First-principles data

| formula | space group | case | method | remark | surface formation energy [J m-2] |
|---|---|---|---|---|---|
| NaLuPo₂ | R3̄m | (112̄0) surface, slab thickness = 8.8 Å | PBEsol+D3 | doubtful: it includes the strain energy of another functional's geometry | 0.7 |
| NiAgCu₄Al₂ | R3m | (112̄0) surface, slab thickness = 4.1 Å | r²SCAN+rVV10 | doubtful: it includes the strain energy of another functional's geometry | 1.7 |
| NpPd2Si2 | I4/mmm | (100) surface, 4.0 Å film | PET-OMat-S (machine-learned potential) | not the ground state | 1.5 |
| ordered Ta₀.₁₂₅Nb₀.₈₇₅ | I4/mmm | (100) surface, slab thickness = 4.6 Å | DFT-r2SCAN | - | 2.3 |
| CuGa₂AsSe₂ | Cmc2₁ | (010) surface, slab thickness = 10.3 Å | r²SCAN+SOC | doubtful: it includes the strain energy of another functional's geometry | 0.3 |
| MgTaRu2 | Fm-3m | (110) surface, 8.8 Å film | PET-OMAD-S (machine-learned potential) | - | 2.4 |
| Ag2CrGaF8 | Cmmm | (010) surface, 7.6 Å film | DFT (LDA) | doubtful: it includes the strain energy of another functional's geometry | 0.2 |
| SrCaAu₂Sn₂ | P3̄m1 | (112̄0) surface, slab thickness = 9.6 Å | optB86b-vdW | doubtful: it includes the strain energy of another functional's geometry | 1.0 |
| Rh₄Cu | I4/m | (110) surface, slab thickness = 12.6 Å | DFT-PBEsol | - | 2.9 |
| ScAgZnAl | F4̄3m | (110) surface, slab thickness = 9.1 Å | DFT (LDA) | doubtful: it includes the strain energy of another functional's geometry | 1.5 |
| CuPSe | Pnma | (001) surface, slab thickness = 5.4 Å | HISS | doubtful: it includes the strain energy of another functional's geometry | 1.1 |
| GaB₄As₅ | Imm2 | (100) surface, slab thickness = 3.5 Å | DFT-r2SCAN | - | 0.8 |
| Nb₈Rh | I4/mmm | (110) surface, slab thickness = 20.5 Å | DFT (LDA) | doubtful: it includes the strain energy of another functional's geometry | 2.8 |
| Ni₃Cu₅In₄ | P3̄m1 | (101̄0) surface, slab thickness = 3.7 Å | DFT-HSE06 | doubtful: it includes the strain energy of another functional's geometry | 1.2 |
| Cd₂HgZn₂Se₅ | R3m | (112̄0) surface, slab thickness = 4.2 Å | HISS | doubtful: it includes the strain energy of another functional's geometry | 0.2 |
| Sn2Ge3S2Se3 | Cm | (010) surface, 5.9 Å film | WC | doubtful: it includes the strain energy of another functional's geometry | 0.4 |
| AuCuIn₄ | P4/mmm | (101) surface, slab thickness = 14.8 Å | DFT-HSE06 | doubtful: it includes the strain energy of another functional's geometry | 0.7 |
| LiPF₆ | Fm3̄m | (001) surface, slab thickness = 14.6 Å | DFT-PBEsol | - | 0.1 |
| Na2ThAg2Se4 | C2/m | (001) surface, 20.8 Å film | DFT-HSE06 | - | 0.2 |
| YPdGe₂ | P2₁/m | (110) surface, slab thickness = 8.6 Å | DFT-r2SCAN | - | 0.9 |
| Ba₄Zn₂In | R3̄m | (101̄1) surface, slab thickness = 9.8 Å | DFT-r2SCAN | - | 0.3 |
| AgInSn3 | C2/m | (001) surface, 5.8 Å film | DFT-HSE06 | doubtful: it includes the strain energy of another functional's geometry | 0.4 |
| Sn₃Si₆C | Imm2 | (100) surface, slab thickness = 7.8 Å | r²SCAN+SOC | doubtful: it includes the strain energy of another functional's geometry | 0.9 |
| CaZrP₂ | R3m | (112̄0) surface, slab thickness = 7.6 Å | DFT-PBEsol | - | 1.2 |
| HfRuPtSi₂ | I4̄m2 | (100) surface, slab thickness = 7.9 Å | DFT-PBEsol | - | 2.4 |
| TiPt₃ | I4/mmm | (100) surface, slab thickness = 7.8 Å | MEAM (force field) | - | 2.8 |
| Pd₃Au₂Al | Cmmm | (010) surface, slab thickness = 18.6 Å | r²SCAN+SOC | doubtful: it includes the strain energy of another functional's geometry | 1.6 |
| NaRhS₂ | P3̄m1 | (112̄0) surface, slab thickness = 3.6 Å | HSE12s | doubtful: it includes the strain energy of another functional's geometry | 1.1 |
| Al5P2As3 | C2 | (100) surface, 17.7 Å film | r²SCAN+D4 | - | 1.8 |
| La₂Cu₂Ga | P4/mbm | (101) surface, slab thickness = 3.5 Å | r²SCAN+D4 | - | 1.1 |
| BaNiGa₂ | Cmcm | (001) surface, slab thickness = 10.6 Å | PET-OMat-S (machine-learned potential) | - | 0.7 |
| CoPS | Pca2₁ | (100) surface, slab thickness = 8.0 Å | DFT-PBEsol | - | 1.5 |